[DFT-PBE] Ge (P6₃/mmc, #194) (remark: doubtful): DOS near E_F (about ±0.4 eV) = 0.456 states/eV per atom
[DFT-r2SCAN] B2 NiAl (Pm3̄m, #221), gallium substitutional on aluminum, doped with 6.25% gallium: DOS near E_F (about ±0.4 eV) = 0.436 states/eV per atom
[LAK] Hf₃NbN₄ (Pm3̄m, #221), neutral antisite hafnium on the niobium sublattice, supercell of 32 atoms (remark: doubtful): DOS near E_F (about ±0.4 eV) = 0.344 states/eV per atom
[DFT-PBE] Co2PtPdNi8 (Pm): DOS near E_F (about ±0.4 eV) = 1.416 states/eV per atom, spin polarization P close to the Fermi level = -67.12 %, largest on-site spin moment = 1.859 μB
[DFT-PBE] TaNbC₂ (P4/mmm, #123): DOS near E_F (about ±0.4 eV) = 0.335 states/eV per atom
[DFT-PBEsol] Si₅C (I4̄m2, #119), neutral missing carbon atom, supercell of 54 atoms: DOS near E_F (about ±0.4 eV) = 0.157 states/eV per atom
[GFN1-xTB (tight binding)] SiC (Imm2), neutral C vacancy (site 3 of 3), 30-atom cell: DOS near E_F (about ±0.4 eV) = 0.101 states/eV per atom
[DFT-r2SCAN] Al (I4/mmm): DOS near E_F (about ±0.4 eV) = 0.353 states/eV per atom
[DFT (LDA)] Cr₅P₄I₄ (P3m1, #156): DOS near E_F (about ±0.4 eV) = 0.333 states/eV per atom, spin polarization P close to the Fermi level = 41.40 %, largest on-site spin moment = 3.049 μB
[DFT-r2SCAN] Ni₈CO (P4/mmm, #123), neutral interstitial boron, supercell of 40 atoms (remark: doubtful): DOS near E_F (about ±0.4 eV) = 0.901 states/eV per atom, spin polarization P close to the Fermi level = -51.96 %
[rev-vdW-DF2] PdSeS (Pca2₁, #29), neutral antisite sulfur on the selenium sublattice, supercell of 24 atoms (remark: doubtful): DOS near E_F (about ±0.4 eV) = 0.199 states/eV per atom
[SCAN] hexagonal VB₂: DOS near E_F (about ±0.4 eV) = 0.370 states/eV per atom
[RPBE] CaCo₂As₂ (I4/mmm, #139), neutral missing calcium atom, supercell of 25 atoms: DOS near E_F (about ±0.4 eV) = 0.660 states/eV per atom, spin polarization P close to the Fermi level = 9.95 %, total spin moment per cell = 6.257 μB, largest on-site spin moment = 0.615 μB
[DFT-PBEsol] A15 Nb3Sn (Pm-3n), Al substituting for Sn, 1 in 8: DOS near E_F (about ±0.4 eV) = 1.167 states/eV per atom
[PBE+D3(BJ)] NbW₂MoSe₈ (Pmm2, #25): DOS near E_F (about ±0.4 eV) = 0.264 states/eV per atom
[DFT-r2SCAN] PtSSe, arsenic substitutional on sulfur in a sheet, doped with 25% arsenic: DOS near E_F (about ±0.4 eV) = 0.408 states/eV per atom
[DFT-PBE] LaCrGe₃ (P6₃/mmc, #194), strontium substitutional on lanthanum, doped with 16.7% strontium: DOS near E_F (about ±0.4 eV) = 0.314 states/eV per atom, spin polarization P close to the Fermi level = -19.64 %, total spin moment per cell = 8.751 μB, largest on-site spin moment = 1.602 μB
[r2SCAN+rVV10] Ti₂CN (Cmmm, #65): DOS near E_F (about ±0.4 eV) = 0.295 states/eV per atom
[DFT-r2SCAN] In4NPAs2 (P1), S substituting for N, 1 in 4 (remark: doubtful: the average over energy may be far from the value at the Fermi level itself, and can even change the other way): DOS near E_F (about ±0.4 eV) = 0.079 states/eV per atom
[vdW-DF-cx] HfRhSi (P6̄2m, #189): DOS near E_F (about ±0.4 eV) = 0.547 states/eV per atom
[WC] Zr₂SiGe (Pmn2₁, #31), gallium substitutional on silicon, doped with 25% gallium: DOS near E_F (about ±0.4 eV) = 0.338 states/eV per atom
[DFT-PBEsol] Ni₆GaSi (P4/mmm, #123) (remark: doubtful): DOS near E_F (about ±0.4 eV) = 0.727 states/eV per atom, spin polarization P close to the Fermi level = -18.11 %
[revPBE] PbSi3Ge4 (P-4m2), neutral Si-on-Ge antisite (next to 2 Pb and 2 Si), 32-atom cell: DOS near E_F (about ±0.4 eV) = 0.082 states/eV per atom
[DFT-PBE] permingeatite (Cu₃SbSe₄): DOS near E_F (about ±0.4 eV) = 0.443 states/eV per atom